Simulation summary

gaseous OH⁻, singlet, anion of: hydroxyl radical; ωB97X-D3(BJ); Hirshfeld charge on the O atom: -0.94 e; Hirshfeld charge on the H atom: -0.06 e
Si, Nbᵢ center, lowest-energy configuration for each charge state; HSE06 (remark: a charge isn't stable at this strain); transition level above the valence band top at +2% biaxial strain in the (001) plane in the most favourable orientation (0/-1): 0.829 eV
α-cristobalite SiO2(101) with 4.9 single silanols per nm², O atom (in C4H11HfO3; bonded to H and Hf; accepting an H bond from O) of the adsorbed product of the step O-Hf(OEt)3* + H2O → O-Hf(OH)(OEt)2* + EtOH (earlier: Hf(OEt)4 monomer binds at O-H and loses OEt as EtOH), coverage 0.61 per nm²; r2SCAN on r2SCAN+rVV10 geometries (remark: the product may have lower forms); Bader charge of O (ground state): -1.28 e; Bader charge of O (with the core hole, counting its charge): -0.81 e; adsorbate's gain of Bader electrons with the core hole (which overstates the charge transfer): 0.15
pristine (101) face of TiO₂ in the anatase structure, ordered monolayer of the alcohol C8H18O (R-OH → RO* + H*, R = octyl, H* on a surface anion), surface density 2.58 molecules per nm², 1 in each cell; rev-vdW-DF2 (remark: not checked against measurements; protons moved, so the layer isn't quite the equation's product); reaction energy per molecule (from the uncoated surface and the gas, negative if favourable): -1.52 eV; reaction energy per area (from the uncoated surface and the gas, negative if favourable): -3.9 eV/nm²
t-ZrO₂, Ir(Zr) center, under the most favourable growth conditions for the dopant, Δμ_Ir = -0.66 eV and Δμ_Zr = -8.96 eV relative to the elemental phases; r2SCAN with HSE06 band edges (remark: not checked against measurements); formation energy with Fermi level at valence band top (charge 0): 2.03 eV; formation energy with Fermi level at valence band top (charge -1): 5.46 eV; formation energy with Fermi level at valence band top (charge -2): 9.77 eV; formation energy with Fermi level at valence band top (charge -3): 12.81 eV; formation energy with Fermi level in mid gap: 2.03 eV
the gas-phase dissociation SO2F → SOF + O; PBE0-D3(BJ)//ωB97X-D3(BJ) (remark: not checked against measurements); bond dissociation energy at 0 K: 3.68 eV
fluorinated (1̄11)-oriented slab of monoclinic HfO₂ with 18.3 × 10¹⁴ fluorine atoms per cm², reaction Hf(acac)* + 3 F* → Hf vacancy + HfF3(acac)(g) at a top Hf atom (originally bonded to already come out onto the surface, 6.3 Å from its site, and has 6 F), surface: rebuilt, cell area: 1.31 nm²; RPBE//r2SCAN+rVV10 (remark: not checked against measurements; the surface has many rebuilt forms, and lower ones may exist; the surface is metastable, as it has a lower form); desorption energy of the etch product: 0.64 eV
reaction Rh(C2H4)2(acac)(g) + 3/4 CH3OH(g) → Rh(s) + 2 C2H4(g) + 3/2 C2H2(g) + 11/4 CO(g) + 7/2 H2(g), acac: acetylacetonate; rev-vdW-DF2 (remark: this method missed its lab check, putting depositions too far uphill); electronic reaction energy: 8.06 eV; reaction free energy with each gas at 1 bar (200 °C): 1.42 eV; reaction free energy with each gas at 1 bar (300 °C): 0.27 eV; reaction free energy with each gas at 1 bar (400 °C): -0.88 eV
bare W(110), reaction HfCp2Me2 → Hf(C5H5)2Me* + Me* (HfCp2Me2 = bis(cyclopentadienyl)dimethylhafnium) at a full inhibitor layer of 3-hexyne (bound by hexyne → C6H9* + ½ H2; 3.4 per nm²), 1.48 nm² cell, gas at 10 Pa; transition-state theory on r2SCAN+rVV10 (remark: not checked against measurements; a product has no bond to the surface, and might desorb; with estimated vibrations); log10 of the net rate per site in s⁻¹, ignoring competing reactions (150 °C): -32.5; log10 of the net rate per site in s⁻¹, ignoring competing reactions (250 °C): -27.0; log10 of the net rate per site in s⁻¹, ignoring competing reactions (350 °C): -23.7
Cu [Fm3̄m], cleavage fracture on a (111) plane decorated with Ge_Cu substitutional defects, Ge coverage 4.52 atoms nm⁻² or 1 per 4 primitive 1×1 cells, no net cell charge, cleavage through a 2.06 Å interlayer gap; r2SCAN+rVV10 on r2SCAN geometries (remark: not checked against measurements); change in the rigid work of separation per Ge atom (from the pure crystal's): -0.84 eV; peak traction (in rigid separation, estimated at r2SCAN's peak opening): 20.4 GPa; relative change in the peak traction (from the pure crystal's, estimated at r2SCAN's peak opening): -15.1 %
atomic N coadsorbed with 5.8 preadsorbed NH per nm² on Ir(111), 1.03 nm² of surface per periodic cell; rev-vdW-DF2; net Bader charge on the adsorbate: -0.75 e; work function change on adsorption: 0.05 eV; highest harmonic wavenumber of the adsorbate: 558 cm-1
H-covered 4H-SiC(0001) with bilayer steps, apart from the reacting sites, reaction C2H4(g) → C2H4* (addition to dangling bonds; one C atom bonds to each site) at an atom of a step's edge and a top atom bonded to it (bare C and bare Si), cell cross-section 2.62 nm² parallel to the surface; r2SCAN+rVV10; zero-point correction to the adsorption energy before reaction: 0.08 eV; zero-point correction to the reaction energy (from the separated reactants to the product): 0.16 eV
aqueous cleavage of the Si-O bond of Si(OPO(OH)2)(OSiH3)2-OSiH3 (a cluster model of SiO2) by acid hydrolysis with H3O⁺, 3 added explicit waters, c(etchant) = 1 mol/L, along the associative path; LC-ωPBE-D3(BJ)/SMD//B3LYP-D4 (remark: this method missed its lab check; the change with temperature is unreliable; probably too high, as the hydronium must stay beside the bond); log10 of the Eyring rate per bond in s⁻¹ (80 °C, 1 mol/L of etchant): 1.0; log10 of the Eyring rate per bond in s⁻¹ (160 °C, 1 mol/L of etchant): 1.0
SiO₂ layer on the 4H-SiC(112̄0) surface, O atom (bonded to 2 Si at 1.62 to 1.63 Å with an angle of 139°; 3.2 Å from the defect's centre; 3.5 Å into the amorphous SiO2 from the interface) at interstitial C (charge -1; spin moment 1 μB; 4.5 Å into the amorphous SiO2 from the interface) in a stack; PBEsol ΔSCF on HSE06 geometries (remark: atoms' shifts narrowly missed their lab check; one small model of the interface); initial-state part of the O 1s shift (relative to the same atom without the defect): -0.28 eV; final-state (screening) part of the O 1s shift (relative to the same atom without the defect): -0.03 eV
amorphous InGaZnO₄ with 6.9 OH groups/nm², surface Ga atom (bonded to 4 O, and to N of the adsorbate; 0.8 Å below the adsorbate-free surface's top heavy atom; one of 2 alike) beside intact adsorbed ZrCp(NMe2)3, at a coverage of 0.86/nm²; r2SCAN ΔSCF on r2SCAN+rVV10 geometries (remark: its lab check passed, but had no case like this; one small patch, and a learned potential made the glass; the surface is metastable, as it has a lower form; at best metastable, as a reacted form is lower); core-level Ga 2p3/2 binding-energy shift (relative to the substrate's own line): 0.23 eV; initial-state part of the Ga 2p3/2 shift (relative to the substrate's own line): 0.06 eV; final-state (screening) part of the Ga 2p3/2 shift (relative to the substrate's own line): 0.17 eV
cyclic adsorbate cyclo[CH₂CH₂CH₂CHCH] on a Mo(321) slab; r2SCAN+rVV10//rev-vdW-DF2 (remark: the same calculation in rev-vdW-DF2 missed its lab check); adsorption energy (negative if bound): -2.18 eV; formation energy (against CH4(g) and H2(g)): 3.24 eV
NH₂/NH-terminated β-Si₃N₄(0001) (6.0 NH₂ nm⁻², 6.0 NH nm⁻²), reaction N-TaCl4* + NH3 → N-TaCl3(NH2)* + HCl (co-reactant's ligand exchange; following N-H* + TaCl5 → N-TaCl4* + HCl; the grafted Ta is bonded to one N of the surface; one surface proton has also moved), cell cross-section 1.50 nm² parallel to the surface; r2SCAN+rVV10 (remark: the saddle may be that of another motion); zero-point correction to the activation barrier (from the adsorbed state): -0.01 eV; zero-point correction to the transition-state energy (relative to the separated reactants): 0.10 eV
gas-phase dissociative electron attachment e⁻ + AlMe2(NMe2) → AlMe(NMe2) + CH3⁻; r2SCAN-D4//ωB97X-D3(BJ) (remark: not checked against measurements); thermochemical threshold energy at 0 K: 3.41 eV
an isolated pair of neutral Ru and Ir atoms, lowest electronic state found, head-on collision, by centre-of-mass energy; scalar-relativistic r2SCAN (remark: not checked against measurements); distance of closest approach (at 300 eV): 0.956 Å; distance of closest approach (at 1000 eV): 0.729 Å; distance of closest approach (at 3000 eV): 0.536 Å
a-In–Ga–Zn–O with cation ratio In:Ga:Zn = 5:1:3, O atom (bonded to 3 In; to 3 In and 1 Zn without the defect; 2.19 Å from the defect) at an O vacancy (charge +2; the missing O was bonded to 3 In; nearest metals In at 2.1 Å, In at 2.4 Å, In at 2.5 Å, Ga at 3.1 Å and Zn at 3.5 Å); r2SCAN (remark: not checked against measurements; a learned potential made the glass; without the cell's charged background, about 0.2 eV higher per unit of positive charge; with the core hole its sign may differ); initial-state O 1s binding-energy shift (relative to its element's mean in the defect-free film): 0.28 eV; initial-state O 1s binding-energy shift (relative to the same atom without the defect): 0.65 eV
the aqueous cleavage of the Si-O bond of SiF3-OSiH3 (a cluster model of SiO2) by F⁻, 3 further explicit waters, etchant at 1 mol/L, associative path; DLPNO-CCSD(T)/CBS//B3LYP-D4 plus ωB97M-V/SMD solvation (remark: this method missed its lab check; the change with temperature is unreliable; rough, as its top isn't a saddle); log10 of the Eyring rate per bond in s⁻¹ (80 °C, 1 mol/L of etchant): 3.5
Al3Zr [I4/mmm], Zr on Al's site, the 4c Al site, D023 structure; RPBE + defect scattering theory (remark: not checked against measurements); residual resistivity in the dilute limit (averaged over directions): 50.8 μΩ cm per at.%
5-layer stack of WSe2 in AbA BcB CaC AbA BaB stacking, stacking written from the bottom layer up, anion sites capitalized; r2SCAN+rVV10; spacing between the facing atomic planes of layers 1 and 2 (from the bottom): 3.277 Å; spacing between the facing atomic planes of layers 2 and 3 (from the bottom): 3.270 Å; spacing between the facing atomic planes of layers 3 and 4 (from the bottom): 3.270 Å; spacing between the facing atomic planes of layers 4 and 5 (from the bottom): 3.264 Å
thermal ALD of RuSi using [RuCl₂(CO)₃]2 followed by SiH₄ on Ru/Si-terminated CsCl-type RuSi(110), doses: 10 Pa for 2 s then 100 Pa for 10 s, with 5 s purges; a mean-field microkinetic model on rev-vdW-DF2 (worse than guessing on published processes) (remark: this model missed its lab check; growth from the precursor alone may be false; the model has no sink for the precursor's carbon, so any that stays limits growth; some by-products' volatility is assumed; self-limited growth, off the film's composition; the amount may depend on the film's assumed reach); net Ru growth per cycle (200 °C): 14 atoms/nm²; net Si growth per cycle (200 °C): 21 atoms/nm²; net Ru growth per cycle (300 °C): 16 atoms/nm²; net Si growth per cycle (300 °C): 24 atoms/nm²
gas-phase dissociative ionization e⁻ + NMe2Pr → nPr⁺ (rearranged) + NMe2 + 2 e⁻, parent molecule: N,N-dimethylpropylamine; CCSD(T)//ωB97X-D3(BJ); thermochemical threshold energy at 0 K: 10.61 eV
amorphous In-Ga-Zn oxide (In:Ga:Zn = 2:1:3), O atom (bonded to 2 In and 2 Zn at 1.97 to 2.22 Å), defect-free, quenched sample 1; r2SCAN (remark: such values missed their lab check; a learned potential made the glass); quadrupole coupling C_Q of ¹⁷O: -2.46 MHz; field-gradient asymmetry η: 0.61
H-covered TiN(100) at a coverage of 11.2 H atoms/nm², starting from the clean surface, reaction 1/2 H2(g) → H(surface), simulation cell with a 0.71 nm² cross-section parallel to the surface; r2SCAN+rVV10 (remark: not checked against measurements; a rebuilt layer, which a real surface needn't reach); mean reaction energy (from zero up to this coverage): 0.06 eV; mean reaction energy (from 8.4 per nm² up to this coverage): 0.17 eV
the gas-phase reaction Ru(cyclo[CHCHCHCHN])(EtCp) + Si(OH)4 → Ru(OSi(OH)3)(EtCp) + cyclo[CHCHCHCHNH], second reactant: a molecular model of a silanol, in a model with no Si-H; surface modeled: silica; transition-state theory with Eckart tunneling on ωB97M-V//ωB97X-D3(BJ) (remark: not checked against measurements); log10 of the reaction probability per collision (100 °C, high-pressure limit): -18.7; log10 of the reaction probability per collision (200 °C, high-pressure limit): -16.1; log10 of the reaction probability per collision (300 °C, high-pressure limit): -14.4; log10 of the reaction probability per collision (400 °C, high-pressure limit): -13.2
Nd-doped wurtzite AlN with Nd on 33.3% of cation sites, stress-free, Al₃₂Nd₁₆N₄₈ SQS supercell, one configuration; LDA; longitudinal sound speed along c at open circuit: 6.99 km/s
bare, unpassivated NiSi(010) (space group No. 62, Pnma setting, b shortest), surface Si atom (bonded to 4 Ni and Si, and to C of the adsorbate; level with the adsorbate-free surface's top heavy atom; one of 3 alike) beside intact adsorbed benzene, at a coverage of 0.89/nm²; r2SCAN ΔSCF on r2SCAN+rVV10 geometries (remark: its lab check passed, but had no case like this; the thin slab distorts; the surface is metastable, as it has a lower form); core-level Si 2p3/2 binding energy (from the Fermi level, calibrated to one measured line): 99.56 eV; core-level Si 2p3/2 binding-energy shift (relative to the substrate's own line): 0.00 eV; initial-state part of the Si 2p3/2 shift (relative to the substrate's own line): -0.01 eV; final-state (screening) part of the Si 2p3/2 shift (relative to the substrate's own line): 0.01 eV
gas-phase reaction TiCp2Et2 → TiCp2HEt + C2H4; ωB97M(2)//PBE0-D3(BJ) (remark: not checked against measurements); reaction enthalpy at 298 K: 95.9 kJ/mol
gas-phase reaction InH2Et → InH + C2H6; ωB97M(2)//PBE0-D3(BJ) (remark: not checked against measurements); activation enthalpy at 298 K (one step): 240.2 kJ/mol